{"formula": "Ga3AlP4", "sg": "P-43m", "case": "Co on Ga's site, an ordered alloy", "xc": "HSE06 hybrid DFT", "remark": "this method missed its lab check on levels", "ZPL (e⁻ capture at q = 0) [eV]": 2.02, "lattice reorganization energy λ (e⁻ capture, initial q = 0) [eV]": 0.17, "mean phonon energy of the q → q − 1 electron-capture transition with q = 0 [meV]": 35, "HR factor S, lower limit (e⁻ capture, charge state 0)": 5.0, "classical energy barrier to non-radiative electron capture by the defect in charge state 0 [eV]": 4.99, "emission peak energy for radiative electron capture in charge state 0 [eV]": 1.85}
{"formula": "alpha-aluminum fluoride", "case": "aluminum-site calcium", "xc": "r²SCAN with HSE06 band edges + a polaron self-interaction correction", "remark": "this method missed its lab check on levels", "ZPL (e⁻ capture at q = 0) [eV]": 7.46, "lattice reorganization energy λ (e⁻ capture, initial q = 0) [eV]": 2.46, "mean phonon energy of the q → q − 1 electron-capture transition with q = 0 [meV]": 69, "HR factor S, lower limit (e⁻ capture, charge state 0)": 35.5, "classical energy barrier to non-radiative electron capture by the defect in charge state 0 [eV]": 2.53, "full width at half maximum of the emission band at 300 K for electron capture at charge 0 [eV]": 1.04}
{"formula": "ordered Mg₀.₁₂₅Zn₀.₈₇₅Se", "sg": "F4̄3m", "case": "zinc-site iron, an ordered alloy, on the 24g site with 4 Se neighbours at a mean 2.46 Å", "xc": "r²SCAN with HSE06 band edges", "remark": "this method missed its lab check on levels", "ZPL (e⁻ capture at q = +1) [eV]": 1.67, "lattice reorganization energy λ (e⁻ capture, initial q = +1) [eV]": 0.22, "mean phonon energy of the q → q − 1 electron-capture transition with q = +1 [meV]": 27, "HR factor S, lower limit (e⁻ capture, charge state +1)": 8.1, "classical energy barrier to non-radiative electron capture by the defect in charge state +1 [eV]": 2.41, "full width at half maximum of the emission band at 300 K for electron capture at charge +1 [eV]": 0.26}
{"formula": "ordered ZnSe₀.₂₅S₀.₇₅", "sg": "P4̄3m", "case": "sulfur-site arsenic, an ordered alloy", "xc": "HSE06 hybrid DFT", "remark": "not checked against measurements", "ZPL (e⁻ capture at q = 0) [eV]": 2.01, "lattice reorganization energy λ (e⁻ capture, initial q = 0) [eV]": 0.49, "mean phonon energy of the q → q − 1 electron-capture transition with q = 0 [meV]": 25, "HR factor S, lower limit (e⁻ capture, charge state 0)": 19.2, "classical energy barrier to non-radiative electron capture by the defect in charge state 0 [eV]": 1.19, "emission peak energy for radiative electron capture in charge state 0 [eV]": 1.52}
{"formula": "ordered Ga₀.₅Al₀.₅Sb", "sg": "P4̄m2", "case": "gallium-site rhodium, an ordered alloy", "xc": "DD-RSH-CAM", "remark": "a lower state may be missing; a charge may not be stable", "ZPL (e⁻ capture at q = +1) [eV]": 0.93}
{"formula": "rhombohedral barium titanate", "case": "barium-site platinum", "xc": "r²SCAN with HSE06 band edges", "remark": "a charge may not be stable", "ZPL (e⁻ capture at q = +1) [eV]": 2.21, "lattice reorganization energy λ (e⁻ capture, initial q = +1) [eV]": 0.95, "mean phonon energy of the q → q − 1 electron-capture transition with q = +1 [meV]": 64, "HR factor S, lower limit (e⁻ capture, charge state +1)": 14.8, "classical energy barrier to non-radiative electron capture by the defect in charge state +1 [eV]": 0.42, "full width at half maximum of the emission band at 300 K for electron capture at charge +1 [eV]": 0.63}
{"formula": "Al2SbAs", "sg": "P-4m2", "case": "Ni on Al's site, an ordered alloy", "xc": "HSE06 hybrid DFT", "remark": "this method missed its lab check on levels", "ZPL (e⁻ capture at q = 0) [eV]": 0.99, "lattice reorganization energy λ (e⁻ capture, initial q = 0) [eV]": 0.21, "mean phonon energy of the q → q − 1 electron-capture transition with q = 0 [meV]": 32, "HR factor S, lower limit (e⁻ capture, charge state 0)": 6.6, "classical energy barrier to non-radiative electron capture by the defect in charge state 0 [eV]": 0.74, "emission peak energy for radiative electron capture in charge state 0 [eV]": 0.78}
{"formula": "PZT 50/50 (Pb₂ZrTiO₆)", "sg": "R3m", "case": "titanium-site cobalt", "xc": "DD-RSH-CAM", "remark": "this method missed its lab check on levels", "ZPL (e⁻ capture at q = -1) [eV]": 2.86, "lattice reorganization energy λ (e⁻ capture, initial q = -1) [eV]": 1.13, "mean phonon energy of the q → q − 1 electron-capture transition with q = -1 [meV]": 76, "classical energy barrier to non-radiative electron capture by the defect in charge state -1 [eV]": 0.67, "emission peak energy for radiative electron capture in charge state -1 [eV]": 1.74, "full width at half maximum of the emission band at 300 K for electron capture at charge -1 [eV]": 0.72}